DFT results

## W2Co3Si (P63/mmc)
PBEsol results
average volume per atom: 11.7 A^3/atom

## Hg3As2Se6 (No. 217)
r²SCAN+rVV10 results
heat of formation: -0.18 eV/atom